Formula & Space group & observed & Theory & Result \\
\hline
rhombohedral Ba3GaB3O9 & R-3, no. 148 & - & DFT-r2SCAN & C15 11.8 GPa \\
orthorhombic Ga8Rh2Eu & Pbam, no. 55 & - & DFT-r2SCAN & nearest-neighbour bond length d(Rh–Ga) 2.37 angstrom; smallest gallium–gallium separation d_min 2.59 angstrom; nearest-neighbour bond length d(Eu–Ga) 3.10 angstrom \\
orthorhombic RhTaB3 & Cmcm, no. 63 & - & DFT-r2SCAN & number of electrons in occupied 5d states per Ta atom 3.9; normalized first moment of the occupied Ta 5d projected density of states about E_F -4.90 eV; number of electrons in occupied 4d states per Rh atom 8.1; normalized first moment of the occupied Rh 4d projected density of states about E_F -3.85 eV; number of electrons in occupied 2p states per B atom 2.5; normalized first moment of the occupied B 2p projected density of states about E_F -6.35 eV \\
tetragonal GaMn4V5 & P4/mmm, no. 123 & - & DFT-r2SCAN & magnetic moment 0.00 Bohr magnetons per atom \\
beta1-Ni3Si & - & - & DFT-r2SCAN & interband imaginary permittivity ε″ at 3 eV 9.3; interband imaginary permittivity ε″ at 5 eV 7.9 \\
tetragonal Ga3Zn4PtLa2 & P-4m2, no. 115 & - & DFT-r2SCAN & small-sphere absorption in water over the 400–700 nm range 18 μm²/μm³; small-sphere absorption in water over the 700–1350 nm range 5.1 μm²/μm³ \\
tetragonal RhYSi & P4/nmm, no. 129 & - & DFT-r2SCAN & number of electrons in occupied 4d states per Y atom 2.1; normalized first moment of the occupied Y 4d projected density of states about E_F -2.18 eV; number of electrons in occupied 4d states per Rh atom 8.3; normalized first moment of the occupied Rh 4d projected density of states about E_F -3.41 eV; number of electrons in occupied 3p states per Si atom 2.9; normalized first moment of the occupied Si 3p projected density of states about E_F -3.41 eV \\
trigonal MnBPO6H2 & P3_221, no. 154 & - & r2SCAN+U shifted to the HSE06 gap & n_⊥c (λ = 589 nm) 1.62; refractive index along the c axis at 589 nm 1.64 \\
orthorhombic Pa6MnCl15 & Fmm2, no. 42 & - & r2SCAN+U+rVV10 & principal EFG component V_zz at the Mn site 21.1 ×10²¹ V/m²; EFG asymmetry (Mn) 0.00; magnitude of C_Q(Mn) 168 MHz; highest pure quadrupole resonance frequency of manganese 50.5 MHz \\
triclinic C9H11CuNO3 & P-1, no. 2 & - & r2SCAN+rVV10 & number of electrons in occupied 2p states per C atom 2.7; carbon 2p band centre (filled states only, valence band top at zero) -5.55 eV; number of electrons in occupied 2p states per O atom 4.8; oxygen 2p band centre (filled states only, valence band top at zero) -3.68 eV \\
Y4Pt2Ag & R-3m & - & DFT-r2SCAN & spectral reflectance R(λ) at 450 nm 33 %; spectral reflectance R(λ) at 550 nm 41 %; spectral reflectance R(λ) at 633 nm 60 %; spectral reflectance R(λ) at 650 nm 62 % \\
monoclinic NiZnGe2O6 & C2/c, no. 15 & - & r2SCAN+U & C44 76.0 GPa; C55 52.9 GPa; C66 52.7 GPa; C15 38.0 GPa; C25 31.4 GPa; C35 16.1 GPa \\
Y(CN2)F & P21/m & - & r2SCAN shifted to the HSE06 gap & n (λ = 589 nm, E at 22° to c) 1.75; RI at 589 nm (along b) 1.81; RI at 589 nm (vibration direction 15° from a) 2.40 \\
InVO2(SeO3)2 & Pm & - & r2SCAN shifted to the HSE06 gap & static refractive index n(0) 2.01; electronic contribution to the dielectric constant 4.06; refractive index n (λ = 589 nm) 2.09; birefringence Δn at long wavelengths 0.276; birefringence (λ = 589 nm) 0.349; ν_d 15 \\
triclinic C24H16Cd2N14O6 & P-1, no. 2 & - & DFT-HSE06 & calculated lowest direct bandgap 2.98 eV; calculated energy gap including spin-orbit interaction 2.95 eV \\
monoclinic AsP3 & Cm, no. 8 & - & r2SCAN+rVV10 & calculated lowest direct bandgap 0.33 eV \\
trigonal Nb3TeBr4Cl3 & P3m1, no. 156 & - & r2SCAN+rVV10 & electron band mass 2.90 m_e \\
tetragonal Ga2ZnAgBa & I-4m2, no. 119 & - & DFT-r2SCAN & average volume per atom 22.7 Å3/atom \\
NaTi2(PO4)3 & R-3c & - & DFT-HSE06 & calculated lowest direct bandgap 4.32 eV; calculated energy gap including spin-orbit interaction 4.27 eV \\
trigonal Pu3I7Cl & P3m1, no. 156 & - & r2SCAN+rVV10 & magnetization 0.40 T; spin polarization P at the Fermi energy 100 % \\
triclinic VCaO3 & P-1, no. 2 & - & r2SCAN+U & hole effective mass at 44° from the b axis 3.8 m_e; hole eff. mass (45° from a) 4.5 m_e; effective mass of holes at 11° to the ab-plane normal 5.5 m_e \\
monoclinic Ga6GeTe10 & C2, no. 5 & - & r2SCAN+SOC & SOC-induced valence-band spin splitting 110 meV; linear-in-k valence-band spin-splitting parameter 0.41 eV Å; conduction-electron spin splitting 73 meV \\
triclinic C12H11Br2NO4 & P-1, no. 2 & - & r2SCAN+rVV10 & m_e* (DOS) 6.6 m_e; effective density of states at the conduction band edge at 300 K 4.3e+20 cm^-3; spacing of the two lowest CBs 0.05 eV; valence-band hole effective mass 6.2 m_e; m_dh* 5.4 m_e; valence-band effective DOS at 300 K 3.2e+20 cm^-3 \\
MnFe7(PO4)8 & Pm & - & r2SCAN+U & magnetization 0.021 T \\
orthorhombic AlCu & Pnma, no. 62 & - & DFT-r2SCAN & small-sphere absorption in water over the 400–700 nm range 9.3 μm²/μm³; small-sphere absorption in water over the 700–1350 nm range 4.7 μm²/μm³ \\
TlMn2Cl5 & Cmcm & - & r2SCAN+U+rVV10 shifted to the HSE06 gap & E_onset (direct absorption, α = 1/μm) 5.06 eV; calculated excess of the optical onset over the energy gap 0.16 eV; E_onset (direct absorption, α = 10/μm) 5.40 eV; absorption coefficient at 589 nm from direct transitions 0.00 per μm; limiting efficiency of a 0.5-micrometre-thick solar cell based on the direct absorption spectrum 0.0 % \\
cubic SnCsBO3 & P2_13, no. 198 & - & DFT-r2SCAN & pressure derivative of the band gap 18.7 meV/GPa; calculated dE_g/d ln V -0.44 eV; K 23.7 GPa \\
alpha-As & - & As (γ, yellow): formation enthalpy = 3.53 kcal/mol (298 K, relative to α gray As) & r2SCAN+rVV10 & formation energy from the elements 0.00 eV per atom \\
tetragonal AlMnV & I4mm, no. 107 & - & DFT-r2SCAN & interband imaginary permittivity ε″ at 3 eV 19; interband imaginary permittivity ε″ at 5 eV 8.5 \\
CsNd2CuSe4 & Cmcm & - & r2SCAN+rVV10 & m_h* (∥ a) 0.68 m_e; hole effective mass along the c axis 1.9 m_e; effective mass of holes in the b direction 3.7 m_e \\
monoclinic ZnPd2Si2 & C2/m, no. 12 & - & DFT-r2SCAN & small-sphere absorption in water over the 400–700 nm range 15 μm²/μm³; small-sphere absorption in water over the 700–1350 nm range 6.5 μm²/μm³ \\
rhombohedral AgBa3SbO6 & R-3c, no. 167 & - & DFT-r2SCAN & K/G 2.53; longitudinal speed of sound 4.68 km/s; transverse sound velocity 2.38 km/s; mean sound speed 2.67 km/s; Debye temperature (Θ_D) 310 K; minimum lattice contribution to the thermal conductivity 0.80 W m⁻¹ K⁻¹ \\